Calculated properties

Crystal	Space group	Theory	Formation energy per atom [eV per atom]
Bi	P-3m1	r2SCAN	0.0
Rb2CrMoF6	Fm-3m	PBE	-2.2
CaGe	Cmcm	r2SCAN	-0.8
YbAsO4	Cmcm	HSE06	-2.3
Cs3W2I9	R3m	r2SCAN+rVV10	-0.8
Be3MnN3	C222_1	r2SCAN	-0.9
BaAg2TiS4	I-42m	r2SCAN	-1.3
NbMnB	Cmcm	r2SCAN	-0.5
tetragonal double perovskite Sr2ZnWO6	-	r2SCANh	-2.7
Be4MnN4F	I-4	r2SCAN+rVV10	-1.3
LiBePS4	P-42c	r2SCAN+rVV10	-0.8
KCuTi2Se4	R-3m	r2SCAN+rVV10	-1.1
CsCu3O4	P4/mmm	r2SCAN	-0.9
BeB2C2	Imm2	r2SCAN	-0.1
MnTi2Cl6	P-31m	r2SCANh	-1.9
Li3Ho2Bi3	R-3m	PBE	-0.7
Er2CoGe2	C2/m	r2SCAN	-0.8
NaBiTi2O6	P4mm	r2SCAN+rVV10	-2.7
HfSiSe	P4/nmm	r2SCAN+rVV10	-1.1
FeCo3	Fm-3m	PBE	0.0
PdSiS	Pca2_1	r2SCAN	-0.6
KTiO(BO3)	P3	PBE	-2.6
MgTi2N2Cl4	C2/m	r2SCAN+rVV10	-1.8
Sc2InGa	P4/mmm	r2SCAN	-0.6